Calculated properties

Task: estimate the LAK on r²SCAN geometries result for a Ga atom (neighbours O at 1.86, 1.88 and 1.88 Å; H at 1.57 Å; nearest metal Zn at 2.94 Å; 1.57 Å from the defect) at an O vacancy holding one H (charge -1; as H on metal; the missing O was bonded to 2 Ga and 2 Zn; nearest metals Ga at 1.8 Å, Zn at 2.5 Å, Ga at 2.9 Å, In at 3.3 Å and Zn at 3.5 Å) in underdense amorphous InGaZnO₄ of density 5.24 g/cm³ (remark: such values missed their lab check; a learned potential made the glass; it may ionize in a larger cell; metals trap two of the electrons, and in HSE06 such forms are almost never as stable as charge +1; includes a lasting rearrangement of the glass; the sign means little, as η is near 1).
Answer: ⁷¹Ga quadrupole coupling constant (C_Q) -18.4 MHz and asymmetry parameter η of the electric field gradient tensor 0.91